When the N2H⁺ + N dissociation pathway of isolated HN3⁺ (parent molecule: hydrazoic acid) is calculated with ωB97M-V//ωB97X-D3(BJ) (remark: not checked against measurements), the dissociation energy D_0 is 2.04 eV.
When a 180° domain wall on the (010) plane of Pca2_1 ZrO2 (reversed tetragonal pattern, in-register polar layers, locally Pbca, under -1% biaxial strain across the polar axis) is calculated with HSE06 on r2SCAN+rVV10 geometries (remark: not checked against measurements), the calculated VBM–CBM gap (of a single domain, on the supercell's k-mesh) is 5.53 eV, the calculated VBM–CBM gap (with the walls, on the supercell's k-mesh) is 5.49 eV, the E_VBM − E_VBM(single domain) is -0.01 eV and the conduction band edge relative to a single domain's is -0.04 eV.
We ran RPBE on r2SCAN geometries on Rh_W in a-W4N (average over sites) (remark: not checked against measurements; a learned potential made the glass; other atoms move most in some hops; sites were chosen for an easy hop of the host's atom) and found that its energy barrier for hopping into an adjacent W vacancy is 0.56 eV.
We ran PBEsol (partly with r2SCAN force constants) + T-matrix and Boltzmann transport on the point defect Ir_Al in corundum (Al2O3) (neutral defects, 1 × 10²⁰ cm⁻³, directionally averaged) (remark: the same calculation in r2SCAN missed its lab check) and found that its k_L (T = 200 K) is 36.0 W/m·K, its k_L (T = 400 K) is 18.5 W/m·K and its k_L (T = 600 K) is 13.0 W/m·K.
When gaseous V(OH)4⁻ (triplet, anion of: tetrahydroxovanadium) is calculated with PBE0-D3(BJ)//ωB97X-D3(BJ) (remark: the singlet is spin-contaminated, so the true gap is probably about twice this), the electronic energy of the singlet state with respect to the triplet state is 0.52 eV.
When HNEtMe adsorbed on bare Ru(0001) (coverage 0.99 per nm², intact) is calculated with rev-vdW-DF2 (remark: the same calculation in r2SCAN+rVV10 missed its lab check), the energy of adsorption, negative when adsorption is favorable is -1.42 eV.
We ran scalar-relativistic LDA on an isolated pair of neutral Li and Ne atoms (lowest electronic state found, head-on collision, by centre-of-mass energy) (remark: not checked against measurements) and found that its minimum interatomic separation R_min in a collision at 1000 eV is 0.1729 angstrom and its minimum interatomic separation R_min in a collision at 3000 eV is 0.0871 angstrom.
We ran LDA on r2SCAN+rVV10 geometries on a short-circuited Cu(110)/wurtzite AlN(0001)/Cu(110) capacitor (single-domain film of 8 cation layers, abrupt interfaces, fcc-Cu coherently strained to the film) (remark: the same calculation in r2SCAN+rVV10 missed its lab check; includes any change in the interface's bonding) and found that its n-type SBH difference between polarization states (away from minus toward the electrode) is 1.14 eV.
When the surface reaction Si2H6_ads + Cl_ads → SiH3SiH2_ads + HCl_ads on Si-terminated TaSi2(10-12) is calculated with harmonic transition-state theory on RPBE//rev-vdW-DF2 (remark: an adsorbate has partly split; a lower path, on which other bonds change too, may exist), the 200 °C forward rate constant per site at unit coverages, log10(k/s⁻¹) is -5.3, the 300 °C forward rate constant per site at unit coverages, log10(k/s⁻¹) is -1.8 and the 400 °C forward rate constant per site at unit coverages, log10(k/s⁻¹) is 0.7.
We ran PBEsol ΔSCF on r2SCAN+rVV10 geometries on a C atom (in C4H12NSi; bonded to 3 H and Si; C-Si 1.91 Å) of reacted SiMe3(NMe2) (split into C4H12NSi (on Mo) and CH3 (on Mo)) on adsorbate-free Mo(110) (surface coverage 0.89 nm⁻²) (remark: not checked against measurements; other products may be lower) and found that its C 1s core-level shift vs. C bound to 3 H and Si in gas-phase DMATMS after adding the work function of the adsorbate-free surface is -0.98 eV.
We ran B3LYP-D4/C-PCM on the intermediate in the aqueous cleavage of the Si-Si bond of Si(SiH3)F2-SiH3 (a cluster model of silicon) by HF with H3O⁺ (3 further explicit waters, etchant at 1 mol/L, its parts already together, associative path; at this point: adduct) and found that its length of the Si–Si bond to the leaving group is 2.354 angstrom.
We ran binary-encounter-Bethe (BEB) theory on Hartree-Fock orbitals with an ωB97M-V threshold on gaseous 1,4-C6H4(NH2)2 (name: 1,4-diaminobenzene) (remark: not checked against measurements) and found that its total cross section for ionization by electron impact at 8 eV is 0.232 Å², its total cross section for ionization by electron impact at 10 eV is 0.929 Å², its total cross section for ionization by electron impact at 12 eV is 1.84 Å², its total cross section for ionization by electron impact at 15 eV is 3.38 Å², its total cross section for ionization by electron impact at 20 eV is 6.65 Å² and its total cross section for ionization by electron impact at 30 eV is 11.8 Å².
We ran DFT (PBEsol) on a stack of orthorhombic Hf0.5Zr0.5O2 between TiN(111) electrodes (interface no. 1) (remark: one small model of the interface; the same calculation in HSE06 failed its lab check) and found that its barrier for electron emission from the metal Fermi level to the oxide conduction band edge is 0.39 eV.
We ran DFT-LDA on wurtzite Al0.67Sc0.33N with Ca on 2.08% of the cation sites and Ti on 2.08% of the cation sites (stress-free, one quasi-random Al30Sc16TiCaN48 cell) and found that its longitudinal acoustic velocity along c (open circuit) is 8.37 km s⁻¹.
We ran r2SCAN+rVV10 on CHF3 on the Si(100)-(2×1):Cl surface, one Cl on every dimer atom (associative (non-dissociative) adsorption at 0.85 nm⁻²) and found that its E_def(surface) is 0.00 eV, its adsorbate distortion energy is 0.00 eV, its interaction energy (E_int) of the distorted fragments, adsorbate and surface is -0.20 eV, its dispersion component of the adsorption energy from the nonlocal correlation functional is -0.12 eV, its change in vibrational zero-point energy (ZPE) due to adsorption is 0.01 eV and its maximum harmonic frequency of the adsorbate is 3114 cm⁻¹.
We ran r2SCAN+rVV10 on a surface Rh atom (bonded to H and 9 Rh; level with the adsorbate-free surface's top heavy atom; one of 4 alike) beside reacted H2Se (split into Se (on Rh) and 2 × H (on Rh)) on bare Rh(111) (coverage 1.01 per nm²) (remark: other products may be lower) and found that its bond length d(Rh-H) is 1.84 angstrom, its shortest Rh-Rh bond distance is 2.63 angstrom and its max. Rh-Rh bond distance is 2.74 angstrom.